DFT results

At the PW91 level, neutral V_K in KPd2O3 [R-3m, No. 166] (24-atom cell) (remark: doubtful: the moment doesn't fit the electron count, so bands are partly filled on this k-mesh) shows a theoretical widest gap near the Fermi level of 0.647 eV and a theoretical gap between filled and empty levels of 0.000 eV.